Ca-Sn co-doped h-BN-like GaN (8.33% Ca, 8.33% Sn of cation sites), constrained to be planar, stress-free, one quasi-random Ga40Ca4Sn4N48 cell / r2SCAN+rVV10 / average Bader charge per Ga atom 1.68 e / average Bader charge per Ca atom 1.43 e / average Bader charge per Sn atom 2.14 e / average Bader charge per N atom -1.70 e
sphalerite-type GaN with Ca and Nb occupying 25% and 12.5% of the cation sublattice, respectively, stress-free, one quasi-random Ga30Ca12Nb6N48 cell / r2SCAN+rVV10 / average Bader charge per Ga atom 1.60 e / average Bader charge per Nb atom 2.31 e / average Bader charge per Ca atom 1.45 e / average Bader charge per N atom -1.65 e
layered hexagonal (held flat) GaN with P on 4.17% of the anion sites, stress-free, Ga48P2N46 cell / r2SCAN+rVV10 / average Bader charge per Ga atom 1.67 e / average Bader charge per N atom -1.69 e / average Bader charge per P atom -1.16 e
GaN, layered hexagonal, buckling suppressed by constraint, Fe dopant on 8.33% of cation sites, stress-free, one quasi-random Ga44Fe4N48 cell / r2SCAN+rVV10 / average Bader charge per Ga atom 1.71 e / average Bader charge per Fe atom 1.54 e / average Bader charge per N atom -1.69 e
Ga:ZrO₂ in the antipolar Pbca phase, 12.5 cation% Ga, with compensating V_O on 3.12% of O sites, clamped to the polar phase's (001) plane at -2% biaxial strain, in its own lowest orientation, one quasi-random Zr28Ga4O62 cell / r2SCAN+rVV10 / average Bader charge per Ga atom 2.00 e / average Bader charge per Zr atom 2.68 e / average Bader charge per O atom -1.34 e
tetragonal (P42/nmc) ZrO2 with Ga on 9.38% of the cation sites and V on 9.38% of the cation sites, stress-free, one quasi-random Zr26Ga3V3O64 cell / r2SCAN+rVV10 (remark: the tetragonal cell is distorted, and is tetragonal only on average) / average Bader charge per Ga atom 2.00 e / average Bader charge per Zr atom 2.69 e / average Bader charge per V atom 2.36 e / average Bader charge per O atom -1.30 e
Mg-Zr co-doped h-BN-like GaN (16.7% Mg, 16.7% Zr of cation sites), constrained to be planar, clamped to the wurtzite phase's (0001) plane at +2% biaxial strain, one quasi-random Ga32Mg8Zr8N48 cell / r2SCAN+rVV10 / average Bader charge per Ga atom 1.68 e / average Bader charge per Mg atom 1.70 e / average Bader charge per Zr atom 2.31 e / average Bader charge per N atom -1.79 e